Computed values

| Crystal | Symmetry | Case | Theory | Remark | Result |
|---|---|---|---|---|---|
| clean TiN (100) facet | - | reaction [C5H7O2]* + Ru(dmbd)(CO)3 → [C5H7O2]Ru(dmbd)(CO)2* + CO (Ru(dmbd)(CO)3 = tricarbonyl(2,3-dimethylbutadiene)ruthenium) at a full inhibitor layer of acetylacetone (enol) (bound by Hacac → C5H7O2* + ½ H2; 3.4 per nm²), in-plane cell area 1.78 nm², pressure of the gas 10 Pa | transition-state theory on optB88-vdW//r2SCAN+rVV10 | not checked against measurements; from a constrained structure, not a true saddle; its electronic state is in doubt; the final products' energy is unknown; with estimated vibrations | common logarithm of the net per-site reaction rate in s⁻¹ at 150 °C, competition from other reactions ignored -61.1; common logarithm of the net per-site reaction rate in s⁻¹ at 250 °C, competition from other reactions ignored -50.1; common logarithm of the net per-site reaction rate in s⁻¹ at 350 °C, competition from other reactions ignored -42.6 |
| wurtzite GaN(0001) film sandwiched between Hf-terminated HfN(111) electrodes under short-circuit conditions | - | 8 cation planes thick, rock-salt HfN strained to fit the film, single domain, planes counted from the interface that the polarization points away from | r2SCAN+rVV10 | not checked against measurements; an interface reacted | Fermi-level density of states of cation layer 1 0.10 per eV per cation; Fermi-level density of states of cation layer 2 0.011 per eV per cation; Fermi-level density of states of cation layer 3 0.0013 per eV per cation; Fermi-level density of states of cation layer 4 0.00037 per eV per cation; Fermi-level density of states of cation layer 5 0.00091 per eV per cation; Fermi-level density of states of cation layer 6 0.0047 per eV per cation |
| dried amorphous SiO2, with strained, exposed Si and 1.4 free OH per nm² | - | N atom (bonded to 2 C and Hf, and to Si of the surface; one of 2 alike) of intact adsorbed HfCp(NMe2)3, coverage 0.69 per nm² | r2SCAN ΔSCF on r2SCAN+rVV10 geometries | not checked against measurements; one small patch, and a learned potential made the glass; the surface is metastable, as it has a lower form; partly dissociated, with a bond stretched by over 18% | N 1s core-level shift relative to N bonded to 2 C and one Hf in gas-phase CpHf(NMe2)3 1.94 eV; N 1s XPS binding energy shift due to initial-state effects, relative to N attached to 2 C and Hf in HfCp(NMe2)3 precursor vapor 2.54 eV; final-state contribution to the N 1s core-level shift relative to N bonded to 2 C and Hf in gas-phase HfCp(NMe2)3 -0.60 eV |
| Al8Mo3 | #12 | - | PBEsol | not checked against measurements; it has a gap in HSE06, so may be no metal | total Fermi surface area, summed over both spins 0.819 Å⁻²; mean Fermi velocity vF 2.28 ×10⁵ m/s; density of states at the Fermi level 0.0412 states/(eV atom) |
| bare Si(001) slab with the (2×1) reconstruction | - | band of the scissor of PH2 bonded to Si (one mode per cell) at the reacting site after the step PH3(g) → PH2* + H* (at the two atoms of one dimer (bare Si and bare C)), cell covering 2.4 square nanometres | PBEsol | the product may have lower forms | wave number (harmonic) 1023 cm-1 |
| amorphous phase of Ta2O5 | - | reaction Ta-O + NH3 → Ta-NH2 + H-O of one molecule with one Ta-O bond, for one representative 2.13 Å Ta–O bond, attacked Ta coordinated by 6 O, leaving O by 3 Ta, at 98° and 147° to the breaking bond | r2SCAN+rVV10 | this method missed its lab check on reaction energies; a learned potential made the glass; other bonds change too; the search is unsure in glasses with a metal; the attacked bond doesn't fully break | ΔrE relative to the infinitely separated molecule and glass, negative if exoergic 1.08 eV |
| [Cu(C2H4NO2)(H2O)4]⁺(aq) | - | octahedral, doublet, ligand bound by 1 amine N and 1 carboxyl O; ligand, in any protonation state: glycinate | B3LYP-D4/C-PCM with no outer waters | - | bond distance between the copper centre and the carboxyl O donor atom 1.968 angstrom; d(Cu–N_amine) 2.008 angstrom; distance from Cu to the nearest coordinated water oxygen 2.043 angstrom; max. copper–water bond length r(Cu–Ow) 2.416 angstrom |
| hydroxylated monoclinic HfO2 (-111) facet with 2.3 terminal OH and 2.3 μ-OH groups per nm² | - | Cl atom (bonded to Si, and to Hf of the surface; Cl-Si 2.32 Å, Cl-surface Hf 2.68 Å) of intact adsorbed Si(nPr)Cl3, θ = 0.76 nm⁻² | HSE06 ΔSCF on r2SCAN+rVV10 geometries | not checked against measurements; at best metastable, as a reacted form is lower | core-level Cl 2p3/2 binding-energy shift (relative to Cl bonded to Si in gaseous Si(nPr)Cl3) -2.24 eV |
| SiTa2 | #140 | substitutional Si on the Ta sublattice paired with a single Ta vacancy | RPBE + transition-state theory with r2SCAN vibrations | the same calculation in r2SCAN missed its lab check on diffusion in compounds; a lower path may exist | log10 of the basal-plane defect diffusion coefficient in cm²/s at 300 °C -32.6 |
| single gas-phase pair of neutral Ti and Ag atoms | - | lowest-energy electronic state found | scalar-relativistic r2SCAN | - | excitation energy from the lowest to the next electron configuration found at 0.4 Å 0.95 eV; excitation energy from the lowest to the next electron configuration found at 0.45 Å 0.28 eV; excitation energy from the lowest to the next electron configuration found at 0.5 Å 0.06 eV; excitation energy from the lowest to the next electron configuration found at 0.7 Å 0.68 eV; excitation energy from the lowest to the next electron configuration found at 0.9 Å 0.35 eV; excitation energy from the lowest to the next electron configuration found at 1 Å 0.35 eV |
| amorphous In-Ga-Zn oxide (In:Ga:Zn = 4:2:3) | - | O atom (bonded to 3 In and 1 Ga; 3.78 Å from the defect) at an O vacancy (charge 0; the missing O was bonded to 3 In and 1 Zn; nearest metals In at 1.7 Å, In at 2.1 Å, Zn at 2.4 Å, In at 2.7 Å and Zn at 3.1 Å) | r²SCAN | such values missed their lab check; a learned potential made the glass; it may ionize in a larger cell | C_Q(¹⁷O) 3.06 MHz; quadrupole asymmetry parameter η 0.60 |
| InGaZnO4 quenched into the amorphous state at 3 K ps⁻¹ | - | O atom (bonded to 3 In and 1 Ga; 3.01 Å from the defect) at an O vacancy (charge +2; the missing O was bonded to 1 Ga and 2 Zn; nearest metals Ga at 2.0 Å, Zn at 2.1 Å, Zn at 2.7 Å, Ga at 3.1 Å and Ga at 3.1 Å) | LAK on r2SCAN geometries | such values missed their lab check; a learned potential made the glass; the structure isn't a minimum in HSE06; includes a lasting rearrangement of the glass | C_Q(¹⁷O) -2.11 MHz |
| the reaction Mo(PF3)6(g) + 2 SiHCl3(g) + 2 H2(g) → MoSi2(s) + 6 PF3(g) + 6 HCl(g) | - | - | ωB97M(2) with measured sublimation enthalpies and rev-vdW-DF2's formation energy of the solid | the same calculation in ωB97M-V missed its lab check | reaction enthalpy at 298 K 5.99 eV |
| an adlayer of PF3 on Al/Ru-terminated RuAl(110) | - | 1.01 nm² cell | harmonic free energies on rev-vdW-DF2 | not checked against measurements; rough, and ignores reactions | θeq(200 °C, 10 Pa PF3) 3.9 per nm²; θeq(300 °C, 10 Pa PF3) 3.9 per nm²; θeq(400 °C, 10 Pa PF3) 3.9 per nm² |
| β-N4Si3 | #176 | N-site P (P_N), charge +1, spin 1/2, on the N site with 3 Si at a mean 1.73 Å, about C3h symmetry, nucleus: Si with 4 N at 1.72 to 1.73 Å, 4.38 Å from the atom with the most spin, mean of 6 alike | DD-PBE0 on HSE06 geometries | this charge is never the stable one | N↑ − N↓ in the atom's Voronoi cell 0.001 electrons |
| ZrO2:Gd,Ta (12.5 and 12.5 cat%, respectively) in the monoclinic P21/c phase | - | zero pressure, one Zr24Gd4Ta4O64 SQS | r2SCAN+rVV10 | not checked against measurements | bulk modulus (Voigt–Reuss–Hill average) 149 GPa; VRH shear modulus 88 GPa |